Computed values

We ran mBJ on HfZrSr<sub>2</sub>O<sub>6</sub> [I4/m, no. 87] and found that its theoretical lowest direct bandgap is 5.128 eV.